crystal  functional  remark  Gibbs adsorption energy within the harmonic approximation at 200 °C and 10 Pa [eV]  Gibbs adsorption energy within the harmonic approximation at 300 °C and 10 Pa [eV]  Gibbs adsorption energy within the harmonic approximation at 400 °C and 10 Pa [eV]
cyclo-CH2CH2CH2CH2CH2_ads at the Rh(100) surface  rev-vdW-DF2  this method missed its lab check on binding energies  0.47  0.72  0.96